| formula | space group | system | functional | result | experimental value |
|---|---|---|---|---|---|
| NbRu₂Zn | Fm3̄m | at a pressure of 10 GPa | DFT-HSE06 | calculated bandgap energy 0.00 eV | - |
| Sr₂Ca₄TeSe₂S₃ | C2 | - | DFT-r2SCAN | hole effective mass (harmonic mean over directions) 0.500 m_0; frequency of the highest optical mode at Γ in the computed cell 251.2 cm^-1; E_mix (ref. Sr₂Ca₄TeSe₅ and Sr₂Ca₄TeS₅, both C2) 5.639 meV/atom | - |
| Al₃N₂As | Cm | - | DFT-PBEsol | density of states within about 0.4 eV of the Fermi energy 0.096 states/eV per atom; Voigt–Reuss–Hill shear modulus 62.72 GPa; VRH Young's modulus 161.1 GPa; Poisson's ratio (Voigt–Reuss–Hill average) 0.284; empirically estimated Vickers hardness 9.471 GPa; vL (polycrystal) 7.524 km/s | - |
| zinc-blende CdTe | F4̄3m | - | DFT-PBEsol | hole effective mass (harmonic mean over directions) 0.133 m_0; Voigt–Reuss–Hill shear modulus 14.10 GPa; VRH Young's modulus 38.03 GPa; elastic modulus C11 53.23 GPa; elastic modulus C12 36.08 GPa; elastic modulus C44 19.68 GPa | hole mass 0.66 m_e (zincblende, 77 K), shear modulus 14.2 GPa, Young's modulus 37.3 GPa, C11 53.5 GPa (cubic), C12 36.8 GPa (298 K), C44 20.4 GPa (cubic) |